1. RhO2 in P42/mnm, (110) surface, 9.5 Å film: r2SCAN γ$_{surf}$ 1.49 J/m^2
2. monoclinic InScO$_{3}$ (100) in C2/m, film thickness 11.5 Å: LAK (remark: doubtful: it includes the strain energy of another functional's geometry) γ$_{surf}$ 0.98 J/m^2
3. rock-salt LiCl (110) in Fm$\bar{3}$m, film thickness 14.3 Å: PBEsol γ$_{surf}$ 0.37 J/m^2
4. MnP-type VAs (001), film thickness 6.3 Å: PBE γ$_{surf}$ 1.54 J/m^2
5. CoPdGe2 in P21, (100) surface, 14.3 Å film: SevenNet-l3i5 (machine-learned potential) γ$_{surf}$ 0.82 J/m^2
6. brookite TiO$_{2}$ (010) in Pbca, film thickness 13.9 Å: PBEsol (remark: doubtful: it includes the strain energy of another functional's geometry) γ$_{surf}$ 1.06 J/m^2; vs observed: TiO2 (brookite, Pbca): mean surface energy 1 J/m² (calorimetry)
7. orthorhombic TiTaNbC$_{3}$ (010) in Imm2, film thickness 8.9 Å: PBE γ$_{surf}$ 1.48 J/m^2
8. CsCl-type CoAl (110), film thickness 18.1 Å: PBE γ$_{surf}$ 2.12 J/m^2
9. hexagonal CoAg (11$\bar{2}$0) in P$\bar{6}$m2, film thickness 5.4 Å: EAM (force field) γ$_{surf}$ 1.31 J/m^2
10. RuGe2 in Fm-3m, (111) surface, 16.9 Å film: PBEsol γ$_{surf}$ 0.83 J/m^2
11. rhombohedral MgPbCSe (11$\bar{2}$0) in R3m, film thickness 5.9 Å: vdW-DF-C09 (remark: doubtful: it includes the strain energy of another functional's geometry) γ$_{surf}$ -0.31 J/m^2
12. GeSiN2O in P21, (001) surface, 19.3 Å film: MACE-MPA-0 (machine-learned potential) γ$_{surf}$ 1.41 J/m^2